Simulation summary

Formula  System  Theory  Remark  Shortest edge of the pseudocubic cell [Å]  Middle edge of the pseudocubic cell [Å]  Longest edge of the pseudocubic cell [Å]
strontium-doped monoclinic HfO2 (P21/c) with a dopant cation fraction of 6.25%, compensating oxygen vacancies at a site fraction of 3.12% and the dopants filling neighboring cation planes one by one along the polar phase's c direction  unstrained Hf30Sr2O62 supercell  DFT (r2SCAN)  not checked against measurements  5.158  5.196  5.303
m-phase ZrO2 (P21/c) with a tin content of 6.25% of all cations  cell and ions relaxed to zero stress, single Zr30Sn2O64 SQS cell  DFT (PBEsol)  not checked against measurements  5.128  5.203  5.305
antipolar orthorhombic (Pbca) ZrO2 doped with 37.5 cat.% Sn  cell and ions relaxed to zero stress, single Zr20Sn12O64 SQS cell  DFT (PBEsol)  not checked against measurements  5.021  5.076  5.231
t-phase HfO2 (space group P42/nmc) with 6.25 cation% Al and 6.25 cation% Ta  cell and ions relaxed to zero stress, single Hf28Al2Ta2O64 SQS cell  DFT (LDA)  not checked against measurements; the tetragonal cell is distorted, and is tetragonal only on average  4.984  5.015  5.147
HfO2 with the monoclinic P21/c structure, Gd acceptors on 6.25% of the cation sublattice, O-site vacancies (1.56%) providing charge compensation  coherent with the (001) plane of the polar phase at -3% biaxial strain, in its own most stable orientation, one SQS supercell (Hf30Gd2O63)  DFT (LDA)  not checked against measurements  4.846  5.043  5.376
antipolar orthorhombic (Pbca) ZrO2 with Ca on 3.12% of cation sites, compensating vacancies on 1.56% and uncompensated vacancies on 1.56% of O sites  cell and ions relaxed to zero stress, single Zr31CaO62 SQS cell  DFT (PBEsol)  not checked against measurements  5.024  5.085  5.247
t-phase Hf0.5Zr0.5O2 (space group P42/nmc) with 6.25 cation% La and 6.25 cation% Ta  coherent with the (001) plane of the polar phase at -2% biaxial strain, in its own most stable orientation, one SQS supercell (Hf14Zr14La2Ta2O64)  DFT (PBEsol)  not checked against measurements  4.970  5.158  5.212
antipolar o-HfO2 (Pbca)  epitaxially strained to the (101) plane of the polar phase at +1% biaxial strain, in its own lowest-energy orientation  r2SCAN+rVV10  not checked against measurements  5.015  5.069  5.243
antipolar orthorhombic (Pbca) HfO2 doped with 6.25 cat.% Ti  coherent with the (001) plane of the polar phase at -1% biaxial strain, in its own most stable orientation, one SQS supercell (Hf30Ti2O64)  DFT (LDA)  not checked against measurements  4.908  5.009  5.118
HfO2 with the monoclinic P21/c structure, Dy acceptors on 12.5% of the cation sublattice, O-site vacancies (3.12%) providing charge compensation  cell and ions relaxed to zero stress, single Hf28Dy4O62 SQS cell  hybrid DFT (HSE06)  not checked against measurements  5.175  5.204  5.331
t-Hf0.5Zr0.5O2:Y (P42/nmc) with 12.5% Y on the cation sublattice and 3.12% charge-compensating V_O on the O sublattice  cell and ions relaxed to zero stress, single Hf14Zr14Y4O62 SQS cell  DFT (LDA)  -  5.056  5.060  5.083
tetragonal (P42/nmc) Hf0.5Zr0.5O2 with Gd on 6.25% of the cation sites and compensating vacancies on 1.56% of the O sites  clamped to the polar phase's (111) plane at +3% biaxial strain, in its own lowest orientation, one quasi-random Hf15Zr15Gd2O63 cell  DFT (PBEsol)  not checked against measurements; the tetragonal cell is distorted, and is tetragonal only on average  5.133  5.168  5.209
antipolar orthorhombic (Pbca) HfO2 with Mg on 3.12% of the cation sites and compensating vacancies on 1.56% of the O sites  clamped to the polar phase's (111) plane at 0% biaxial strain, in its own lowest orientation, one quasi-random Hf31MgO63 cell  DFT (LDA)  not checked against measurements  4.960  5.010  5.179
antipolar orthorhombic (Pbca) Hf0.5Zr0.5O2 with Sc on 6.25% of the cation sites and compensating vacancies on 1.56% of the O sites  clamped to the polar phase's (111) plane at -2% biaxial strain, in its own lowest orientation, one quasi-random Hf15Zr15Sc2O63 cell  DFT (LDA)  not checked against measurements  4.942  4.992  5.143
antipolar orthorhombic (Pbca) HfO2 with Ba on 3.12% of the cation sites and compensating vacancies on 1.56% of the O sites  clamped to the polar phase's (001) plane at -3% biaxial strain, in its own lowest orientation, one quasi-random Hf31BaO63 cell  DFT (r2SCAN)  not checked against measurements  4.882  5.111  5.302
vacancy-compensated Fe-doped Hf0.5Zr0.5O2 in the antipolar Pbca structure, 18.8% Fe on cation sites, 4.69% V_O on O sites  cell and ions relaxed to zero stress, single Hf13Zr13Fe6O61 SQS cell  DFT (LDA)  not checked against measurements  4.946  5.003  5.153